Q: What does DFT-LDA give for Ta-doped polar orthorhombic (Pca2_1) HfO2 with Ta on 12.5% of the cation sites and compensating vacancies on 3.12% of the cation sites (zero external stress, single Hf27Ta4O64 SQS cell, concerted ferroelectric switching by O migration across the cation layers via Pbcm) (remark: not checked against measurements)?
A: The polarisation switching barrier is 157.9 meV per formula unit, the energy of the polarization-reversed state with respect to the starting state, for a fixed dopant arrangement is -2.0 meV per formula unit and the spontaneous polarisation along c, taken as half the switched charge is 66.5 μC cm⁻².

Task: estimate the r2SCAN meta-GGA result for C at the Σ5 (310)[001] symmetric tilt grain boundary in fcc Cu (interstitial dopant, areal concentration 2.47×10¹⁸ m⁻²).
Answer: minimum C-Cu internuclear distance 1.94 Å, Bader charge qB of the C impurity -1.05 e and increase in normal expansion over the pure, solute-free grain boundary 0.11 Å

Q: What does B2GP-PLYP-D3(BJ)//ωB97X-D3(BJ) give for the gas-phase dissociation Sn(tBu)(NMe2) → Sn(NMe2) + tBu (remark: not checked against measurements)?
A: The bond dissociation energy (BDE) at 0 K is 1.93 eV.

Task: estimate the DFT (PBEsol) result for a single Rh adatom at an A-type step on Rh(111) with Ge in every other edge site (remark: the adatom is metastable, as it's lower once it enters or rearranges the surface; the added element's arrangement is assumed).
Answer: E_step − E_terrace (adatom at the lower step edge) -1.311 eV

Q: What does HSE06-D3(BJ)//r2SCAN+rVV10 give for the reaction GeH4(g) → GeH3* + H* (dissociative adsorption) at the two atoms of one dimer (bare Si and bare Si) on clean (001)-oriented Si0.5Ge0.5 surface with a 2×1 surface unit cell (2.46 nm² supercell) (remark: r2SCAN+rVV10 missed its lab check on barriers; one random arrangement of the alloy)?
A: The activation barrier relative to the adsorbed state is 0.33 eV, the relative energy of the transition state (zero = separated reactants) is -0.12 eV and the reverse barrier is 2.25 eV.

Task: estimate the B2GP-PLYP-D3(BJ)//ωB97X-D3(BJ) result for the electron-attachment-induced cleavage of vapor-phase CHF2CF2CH2F into neutral CHF2CF2CH2 and the atomic fluorine anion (parent molecule: 1,1,2,2,3-pentafluoropropane) (remark: not checked against measurements).
Answer: thermochemical threshold Eth(0 K) 1.23 eV

Task: estimate the rev-vdW-DF2 result for CNH on Si/Ti-terminated Ti5Si3(0001) (remark: the program warned about an electronic state).
Answer: shortest C–Ti bond length between adsorbate and surface 1.93 Å, shortest N–Ti bond length between adsorbate and surface 2.16 Å, carbon–nitrogen bond length in the adsorbate 1.34 Å and nitrogen–hydrogen bond length in the adsorbate 1.02 Å

Q: What does CCSD(T)//ωB97X-D3(BJ) give for the gas-phase dissociative ionization e⁻ + GeCl2(CO) → GeCl(CO) + Cl⁺ + 2 e⁻ (remark: not checked against measurements)?
A: The thermochemical threshold Eth(0 K) is 16.73 eV.